Relaxed structures from a DFT study of CH3O adsorbed on Ir(211) precovered with 9.1 CO per nm²

They can include metastable forms and reference structures, such as a clean host or a free molecule. Learned potentials proposed many of the starting structures, and made any amorphous part.

A slab (C11H3Ir72O11), relaxed in rev-vdW-DF2 with the first 36 atoms held:
97
Lattice="10.5678 0 0 -2.1136 10.3543 0 0 0 25" pbc="T T F"
Ir 9.511 0.863 6
Ir 7.397 2.589 6
Ir 5.284 4.314 6
Ir 3.17 6.04 6
Ir 1.057 7.766 6
Ir -1.057 9.492 6
Ir 3.523 0 6.788
Ir 1.409 1.726 6.788
Ir -0.705 3.451 6.788
Ir 7.75 5.177 6.788
Ir 5.636 6.903 6.788
Ir 3.523 8.629 6.788
Ir 5.988 0.863 7.575
Ir 3.875 2.589 7.575
Ir 1.761 4.314 7.575
Ir -0.352 6.04 7.575
Ir 8.102 7.766 7.575
Ir 5.988 9.492 7.575
Ir 0 0 8.363
Ir 8.454 1.726 8.363
Ir 6.341 3.451 8.363
Ir 4.227 5.177 8.363
Ir 2.114 6.903 8.363
Ir 0 8.629 8.363
Ir 2.466 0.863 9.151
Ir 0.352 2.589 9.151
Ir 8.806 4.314 9.151
Ir 6.693 6.04 9.151
Ir 4.579 7.766 9.151
Ir 2.466 9.492 9.151
Ir 7.045 0 9.938
Ir 4.932 1.726 9.938
Ir 2.818 3.451 9.938
Ir 0.705 5.177 9.938
Ir -1.409 6.903 9.938
Ir 7.045 8.629 9.938
Ir 9.504 0.857 10.695
Ir 7.39 2.576 10.71
Ir 5.274 4.304 10.709
Ir 3.165 6.032 10.7
Ir 1.037 7.751 10.73
Ir -1.071 9.473 10.717
Ir 1.389 1.723 11.467
Ir 9.855 3.437 11.513
Ir 7.746 5.171 11.503
Ir 5.626 6.889 11.508
Ir 3.527 8.605 11.471
Ir 1.407 10.349 11.462
Ir 6.011 0.869 12.287
Ir 3.882 2.608 12.285
Ir 1.748 4.308 12.299
Ir -0.364 6.028 12.314
Ir 8.101 7.75 12.314
Ir 5.989 9.473 12.294
Ir 8.459 1.694 13.036
Ir 6.335 3.441 13.042
Ir 4.202 5.176 13.037
Ir 2.089 6.912 13.068
Ir 0.054 8.684 13.11
Ir -2.101 10.337 13.054
Ir 2.474 0.882 13.746
Ir 2.486 9.499 13.749
Ir 0.344 2.494 13.985
Ir 8.773 4.243 13.964
Ir 6.633 5.986 13.957
Ir 4.492 7.725 13.991
Ir 7.059 0.019 14.589
Ir 4.889 1.667 14.603
Ir 2.85 3.473 14.589
Ir 0.722 5.181 14.595
Ir 7.049 8.661 14.585
Ir 9.069 6.783 14.831
O -0.382 8.492 15.154
C 8.382 3.556 15.641
C 6.091 5.43 15.641
C 0.273 1.924 15.745
C 4.015 7.47 15.755
H 1.411 7.98 16.123
C 0.532 8.629 16.247
H 0.838 9.684 16.302
C 7.27 0.19 16.434
C 4.714 1.395 16.432
C 3.083 3.686 16.426
C 0.857 5.409 16.437
C 7.5 8.937 16.367
C 8.741 6.378 16.596
O 8.159 3.153 16.7
O 5.786 5.097 16.703
O 0.276 1.589 16.851
O 3.719 7.343 16.866
H 0 8.363 17.173
O 7.848 9.149 17.452
O 7.405 0.309 17.576
O 4.56 1.173 17.557
O 3.236 3.831 17.562
O 0.943 5.589 17.578
O 8.521 6.124 17.701

A slab (C11H3Ir72O11), relaxed in rev-vdW-DF2 with the first 36 atoms held:
97
Lattice="10.5678 0 0 -2.1136 10.3543 0 0 0 25" pbc="T T F"
Ir 9.511 0.863 6
Ir 7.397 2.589 6
Ir 5.284 4.314 6
Ir 3.17 6.04 6
Ir 1.057 7.766 6
Ir -1.057 9.492 6
Ir 3.523 0 6.788
Ir 1.409 1.726 6.788
Ir -0.705 3.451 6.788
Ir 7.75 5.177 6.788
Ir 5.636 6.903 6.788
Ir 3.523 8.629 6.788
Ir 5.988 0.863 7.575
Ir 3.875 2.589 7.575
Ir 1.761 4.314 7.575
Ir -0.352 6.04 7.575
Ir 8.102 7.766 7.575
Ir 5.988 9.492 7.575
Ir 0 0 8.363
Ir 8.454 1.726 8.363
Ir 6.341 3.451 8.363
Ir 4.227 5.177 8.363
Ir 2.114 6.903 8.363
Ir 0 8.629 8.363
Ir 2.466 0.863 9.151
Ir 0.352 2.589 9.151
Ir 8.806 4.314 9.151
Ir 6.693 6.04 9.151
Ir 4.579 7.766 9.151
Ir 2.466 9.492 9.151
Ir 7.045 0 9.938
Ir 4.932 1.726 9.938
Ir 2.818 3.451 9.938
Ir 0.705 5.177 9.938
Ir -1.409 6.903 9.938
Ir 7.045 8.629 9.938
Ir 9.503 0.853 10.704
Ir 7.389 2.581 10.706
Ir 5.284 4.31 10.705
Ir 3.171 6.041 10.693
Ir 1.053 7.765 10.705
Ir -1.062 9.481 10.706
Ir 1.398 1.709 11.496
Ir 9.849 3.437 11.496
Ir 7.746 5.167 11.502
Ir 5.618 6.893 11.514
Ir 3.516 8.609 11.514
Ir 1.4 10.348 11.502
Ir 5.961 0.861 12.309
Ir 3.864 2.59 12.3
Ir 1.758 4.31 12.252
Ir -0.348 6.03 12.3
Ir 8.105 7.738 12.309
Ir 5.989 9.493 12.304
Ir 8.441 1.718 13.037
Ir 6.337 3.443 13.048
Ir -0.007 8.623 13.048
Ir 8.449 10.339 13.037
Ir 4.206 5.161 13.056
Ir 2.102 6.879 13.056
Ir 0.301 2.525 13.929
Ir 2.432 0.831 13.958
Ir 8.782 4.275 13.958
Ir 6.654 5.996 13.957
Ir 4.566 7.749 13.96
Ir 2.431 9.444 13.957
Ir 2.802 3.505 14.546
Ir 0.759 5.171 14.546
Ir 7.088 0.08 14.603
Ir 4.947 1.776 14.602
Ir -1.362 6.929 14.602
Ir 7.115 8.687 14.603
C 2.123 0.387 15.73
C -0.08 2.06 15.681
C 8.413 3.889 15.732
C 6.139 5.465 15.654
C 2.018 8.837 15.656
C 4.489 7.652 15.811
O 1.742 4.29 16.164
C 7.202 0.427 16.43
C 4.743 2.208 16.402
C -0.894 6.819 16.401
C 7.431 8.866 16.431
O 5.8 5.147 16.712
O 1.777 8.444 16.715
O 1.958 0.136 16.845
O -0.32 1.765 16.77
O 8.203 3.681 16.848
H 2.937 5.839 16.939
O 4.487 7.647 16.968
C 2.318 5.003 17.278
O 4.64 2.438 17.534
O -0.644 6.767 17.533
O 7.291 0.648 17.562
O 7.628 8.997 17.562
H 2.927 4.292 17.853
H 1.49 5.377 17.896

A slab (C11H3Ir72O11), relaxed in rev-vdW-DF2 with the first 36 atoms held:
97
Lattice="10.5678 0 0 -2.1136 10.3543 0 0 0 25" pbc="T T F"
Ir 9.511 0.863 6
Ir 7.397 2.589 6
Ir 5.284 4.314 6
Ir 3.17 6.04 6
Ir 1.057 7.766 6
Ir -1.057 9.492 6
Ir 3.523 0 6.788
Ir 1.409 1.726 6.788
Ir -0.705 3.451 6.788
Ir 7.75 5.177 6.788
Ir 5.636 6.903 6.788
Ir 3.523 8.629 6.788
Ir 5.988 0.863 7.575
Ir 3.875 2.589 7.575
Ir 1.761 4.314 7.575
Ir -0.352 6.04 7.575
Ir 8.102 7.766 7.575
Ir 5.988 9.492 7.575
Ir 0 0 8.363
Ir 8.454 1.726 8.363
Ir 6.341 3.451 8.363
Ir 4.227 5.177 8.363
Ir 2.114 6.903 8.363
Ir 0 8.629 8.363
Ir 2.466 0.863 9.151
Ir 0.352 2.589 9.151
Ir 8.806 4.314 9.151
Ir 6.693 6.04 9.151
Ir 4.579 7.766 9.151
Ir 2.466 9.492 9.151
Ir 7.045 0 9.938
Ir 4.932 1.726 9.938
Ir 2.818 3.451 9.938
Ir 0.705 5.177 9.938
Ir -1.409 6.903 9.938
Ir 7.045 8.629 9.938
Ir 9.504 0.853 10.707
Ir 7.393 2.588 10.705
Ir 5.28 4.306 10.71
Ir 3.162 6.027 10.703
Ir 1.046 7.76 10.707
Ir -1.058 9.486 10.711
Ir 1.405 1.717 11.502
Ir 9.849 3.437 11.504
Ir 7.736 5.175 11.512
Ir 5.633 6.898 11.474
Ir 3.507 8.616 11.483
Ir 1.406 10.336 11.511
Ir 5.978 0.869 12.294
Ir 3.874 2.575 12.288
Ir 1.739 4.314 12.314
Ir -0.346 6.019 12.313
Ir 8.101 7.76 12.291
Ir 5.992 9.493 12.29
Ir 8.442 1.722 13.045
Ir 6.334 3.454 13.047
Ir 8.452 10.353 13.045
Ir 4.209 5.185 13.076
Ir 2.114 6.878 13.086
Ir 0 8.604 13.057
Ir 4.568 7.753 13.755
Ir 2.443 0.792 13.958
Ir 0.313 2.553 13.959
Ir 8.765 4.289 13.964
Ir 6.608 6.02 13.985
Ir 2.463 9.419 13.97
Ir 7.074 0.015 14.591
Ir 4.991 1.792 14.6
Ir 2.826 3.437 14.588
Ir 0.761 5.226 14.606
Ir -1.403 6.937 14.593
Ir 7.061 8.667 14.588
C 2.118 0.198 15.683
C -0.134 2.03 15.681
C 8.338 3.967 15.74
C 5.977 5.807 15.713
C 2.435 8.967 15.762
C 7.143 0.198 16.445
C 5.253 2.273 16.379
C 2.662 3.253 16.434
C -1.272 6.94 16.449
C 7.289 8.907 16.423
O 0.715 5.15 16.532
O 10.167 1.715 16.758
O 5.571 5.711 16.791
O -0.184 10.178 16.759
O 8.085 3.81 16.854
O 2.469 8.737 16.895
H 2.615 5.892 17.036
C 1.585 5.836 17.425
O 5.445 2.623 17.464
O 7.185 0.306 17.594
O 2.527 3.034 17.561
O -1.231 6.95 17.604
H 1.214 6.853 17.609
O 7.45 9.082 17.553
H 1.581 5.283 18.377

A slab (C11H3Ir72O11), relaxed in rev-vdW-DF2 with the first 36 atoms held:
97
Lattice="10.5678 0 0 -2.1136 10.3543 0 0 0 25" pbc="T T F"
Ir 9.511 0.863 6
Ir 7.397 2.589 6
Ir 5.284 4.314 6
Ir 3.17 6.04 6
Ir 1.057 7.766 6
Ir -1.057 9.492 6
Ir 3.523 0 6.788
Ir 1.409 1.726 6.788
Ir -0.705 3.451 6.788
Ir 7.75 5.177 6.788
Ir 5.636 6.903 6.788
Ir 3.523 8.629 6.788
Ir 5.988 0.863 7.575
Ir 3.875 2.589 7.575
Ir 1.761 4.314 7.575
Ir -0.352 6.04 7.575
Ir 8.102 7.766 7.575
Ir 5.988 9.492 7.575
Ir 0 0 8.363
Ir 8.454 1.726 8.363
Ir 6.341 3.451 8.363
Ir 4.227 5.177 8.363
Ir 2.114 6.903 8.363
Ir 0 8.629 8.363
Ir 2.466 0.863 9.151
Ir 0.352 2.589 9.151
Ir 8.806 4.314 9.151
Ir 6.693 6.04 9.151
Ir 4.579 7.766 9.151
Ir 2.466 9.492 9.151
Ir 7.045 0 9.938
Ir 4.932 1.726 9.938
Ir 2.818 3.451 9.938
Ir 0.705 5.177 9.938
Ir -1.409 6.903 9.938
Ir 7.045 8.629 9.938
Ir 9.504 0.853 10.707
Ir 7.393 2.588 10.705
Ir 5.28 4.306 10.71
Ir 3.161 6.027 10.703
Ir 1.046 7.76 10.707
Ir -1.058 9.486 10.711
Ir 1.405 1.717 11.503
Ir 9.85 3.437 11.504
Ir 7.736 5.175 11.512
Ir 5.633 6.897 11.474
Ir 3.507 8.616 11.482
Ir 1.406 10.337 11.511
Ir 5.979 0.868 12.294
Ir 3.874 2.575 12.288
Ir 1.74 4.314 12.314
Ir -0.347 6.018 12.313
Ir 8.101 7.76 12.29
Ir 5.992 9.493 12.289
Ir 8.443 1.721 13.045
Ir 6.333 3.453 13.047
Ir 8.453 10.353 13.045
Ir 4.209 5.185 13.076
Ir 2.113 6.878 13.086
Ir -0.001 8.604 13.059
Ir 4.568 7.753 13.754
Ir 2.444 0.794 13.958
Ir 0.316 2.553 13.959
Ir 8.763 4.286 13.963
Ir 6.607 6.021 13.985
Ir 2.463 9.419 13.971
Ir 7.075 0.013 14.591
Ir 4.989 1.79 14.6
Ir 2.829 3.441 14.589
Ir 0.756 5.226 14.605
Ir -1.408 6.93 14.594
Ir 7.066 8.672 14.589
C 2.132 0.208 15.688
C -0.116 2.043 15.689
C 8.322 3.942 15.73
C 5.973 5.803 15.712
C 2.439 8.961 15.761
C 7.15 0.174 16.447
C 5.249 2.242 16.386
C 2.678 3.287 16.438
C 7.339 8.944 16.413
O 0.695 5.136 16.53
C -1.332 6.883 16.453
O 10.196 1.74 16.772
O 8.057 3.769 16.84
O 5.565 5.701 16.788
O -0.158 10.194 16.768
O 2.477 8.727 16.893
H 2.568 5.921 17.067
C 1.529 5.859 17.43
O 5.438 2.573 17.478
O 7.531 9.145 17.534
O 7.195 0.268 17.598
O 2.554 3.093 17.571
O -1.338 6.848 17.608
H 1.14 6.875 17.578
H 1.507 5.328 18.393

A slab (C11H3Ir72O11), relaxed in rev-vdW-DF2 with the first 36 atoms held:
97
Lattice="10.5678 0 0 -2.1136 10.3543 0 0 0 25" pbc="T T F"
Ir 9.511 0.863 6
Ir 7.397 2.589 6
Ir 5.284 4.314 6
Ir 3.17 6.04 6
Ir 1.057 7.766 6
Ir -1.057 9.492 6
Ir 3.523 0 6.788
Ir 1.409 1.726 6.788
Ir -0.705 3.451 6.788
Ir 7.75 5.177 6.788
Ir 5.636 6.903 6.788
Ir 3.523 8.629 6.788
Ir 5.988 0.863 7.575
Ir 3.875 2.589 7.575
Ir 1.761 4.314 7.575
Ir -0.352 6.04 7.575
Ir 8.102 7.766 7.575
Ir 5.988 9.492 7.575
Ir 0 0 8.363
Ir 8.454 1.726 8.363
Ir 6.341 3.451 8.363
Ir 4.227 5.177 8.363
Ir 2.114 6.903 8.363
Ir 0 8.629 8.363
Ir 2.466 0.863 9.151
Ir 0.352 2.589 9.151
Ir 8.806 4.314 9.151
Ir 6.693 6.04 9.151
Ir 4.579 7.766 9.151
Ir 2.466 9.492 9.151
Ir 7.045 0 9.938
Ir 4.932 1.726 9.938
Ir 2.818 3.451 9.938
Ir 0.705 5.177 9.938
Ir -1.409 6.903 9.938
Ir 7.045 8.629 9.938
Ir 9.497 0.844 10.702
Ir 7.388 2.586 10.703
Ir 5.283 4.305 10.697
Ir 3.148 6.023 10.732
Ir 1.051 7.75 10.733
Ir -1.054 9.48 10.702
Ir 1.4 1.722 11.475
Ir 9.861 3.447 11.473
Ir 7.739 5.162 11.509
Ir 5.633 6.889 11.477
Ir 3.513 8.625 11.486
Ir 1.39 10.343 11.508
Ir 5.983 0.871 12.287
Ir 3.869 2.567 12.297
Ir 1.764 4.325 12.305
Ir -0.358 6.026 12.306
Ir 8.107 7.744 12.297
Ir 6.009 9.499 12.289
Ir 6.318 3.445 13.03
Ir -0.011 8.609 13.048
Ir 10.556 0.001 13.056
Ir 8.468 1.713 13.056
Ir 4.216 5.178 13.06
Ir 2.176 6.941 13.129
Ir 0.325 2.574 13.758
Ir 4.614 7.781 13.762
Ir 2.376 0.798 13.98
Ir 8.755 4.225 13.966
Ir 6.62 5.99 13.986
Ir 2.445 9.494 13.954
Ir 7.071 0.011 14.583
Ir 4.975 1.792 14.596
Ir 2.784 3.396 14.581
Ir -1.379 6.933 14.593
Ir 7.054 8.627 14.594
Ir 0.603 5.012 14.822
O 1.878 6.616 15.2
C 8.328 3.545 15.633
C 1.726 0.479 15.684
C 6.196 5.642 15.746
C 2.145 9.312 15.772
H 3.509 5.575 16.007
H 3.6 7.358 16.093
C 2.921 6.486 16.169
C -0.825 7.262 16.335
C 7.218 0.086 16.439
C 5.236 2.104 16.413
C 2.757 3.343 16.444
C 7.226 8.579 16.452
C 0.238 4.606 16.582
O 1.307 0.318 16.749
O 8.097 3.126 16.683
O 5.936 5.449 16.858
O 1.982 9.275 16.916
H 2.457 6.479 17.169
O -0.424 7.517 17.392
O 5.411 2.33 17.532
O 7.3 0.133 17.591
O 2.725 3.314 17.6
O 7.312 8.534 17.604
O -0.002 4.379 17.688
